According to DFT-PBE, YNi$_{4}$As$_{2}$ (P4$_{2}$/mnm, No. 136) has a highest spin moment of any atom of 0.000 μB.